Simulation summary

ZrF4(100) in the β phase, ligand transfer F* + SiFCl3 → Cl* + SiF2Cl2, which hands Cl to a top Zr atom (originally bonded to 6 F), 1.54 nm² cell
functional: r²SCAN+rVV10
q_Bader(F, reacting atom) at the TS: -0.85 e
q_Bader(Si, reacting atom) at the TS: 3.16 e
q_Bader(Cl, reacting atom) at the TS: -0.67 e

a-HfF4, ligand transfer F* + SOCl2 → Cl* + SOFCl, which hands Cl to a top Hf atom (originally bonded to 6 F), 1.39 nm² cell
functional: r²SCAN+rVV10
remark: one site of one small amorphous model
q_Bader(F, reacting atom) at the TS: -0.70 e
q_Bader(Hf, reacting atom) at the TS: 2.85 e
q_Bader(S, reacting atom) at the TS: 1.99 e
q_Bader(Cl, reacting atom) at the TS: -0.62 e